DFT results

| formula | space group | system | method | result |
|---|---|---|---|---|
| TaTi3Si4 | Pmmm | biaxially strained by +0.8% in the (001) plane | r2SCAN | lattice constant a 3.606 Å; lattice constant b 4.433 Å; lattice constant c 7.479 Å; density 6.069 g/cm³; mean distance to the nearest neighbour 2.592 Å; shortest distance from Ti to its first shell of neighbours 2.576 Å |
| FeCoNi2 | Pmma | biaxially strained by +1.6% in the (001) plane | PBEsol | lattice constant a 4.998 Å; lattice constant b 3.531 Å; lattice constant c 4.888 Å; density 8.939 g/cm³; mean distance to the nearest neighbour 2.438 Å; shortest distance from Co to its first shell of neighbours 2.444 Å |
| Mo2Pt3Pd | Pmm2 | - | PBEsol | lattice constant a 2.740 Å; lattice constant b 3.924 Å; lattice constant c 8.233 Å; density 16.57 g/cm³; mean distance to the nearest neighbour 2.710 Å; shortest distance from Pt to its first shell of neighbours 2.687 Å |
| Na2TaNbO6 | Fm-3m | at 12 GPa | PBEsol | lattice constant a 7.753 Å; density 5.927 g/cm³; mean distance to the nearest neighbour 2.097 Å |